formula, space group, case, theory, remark, result
HfO2, Pca21, "F on O's site next to a vacancy of O, charge 0, spin 1/2, on the O site with 3 Hf at a mean 2.10 Å and the O site with 4 Hf at a mean 2.18 Å, about C1 symmetry, nucleus: Hf with 7 O at 2.04 to 2.27 Å, 3.49 Å from the atom with the most spin", PBEsol on HSE06 geometries, the electron may be partly the host's own, net unpaired spin inside the atomic Voronoi polyhedron 0.009 electrons
4H-carborundum, -, "Mo_i center, 4H polytype, charge +3, spin 3/2, about C3v symmetry, nucleus: Mo with 6 C at 2.11 to 2.32 Å and 6 Si at 2.27 to 2.56 Å, part of the defect and with the most spin", HSE06, the ground state is unsure, net unpaired spin inside the atomic Voronoi polyhedron 1.543 electrons; s-projected spin magnetization within the atom's PAW sphere 0.007 electrons; spin-up minus spin-down p occupation in the atom's PAW sphere 0.001 electrons; d-orbital spin population in the atom's PAW sphere 1.387 electrons; f component of the site's PAW-sphere spin magnetisation 0.003 electrons
HfZrO4, Pc, "Ga on Hf's site next to La on Hf's site, polar orthorhombic phase, Hf and Zr in alternate (001) planes, charge -1, spin 1/2, about C1 symmetry, nucleus: Hf with 7 O at 2.07 to 2.19 Å, 2.13 Å from the atom with the most spin", HSE06, this charge is never the stable one, net unpaired spin inside the atomic Voronoi polyhedron -0.008 electrons; spin-up minus spin-down p occupation in the atom's PAW sphere -0.001 electrons; d-orbital spin population in the atom's PAW sphere -0.007 electrons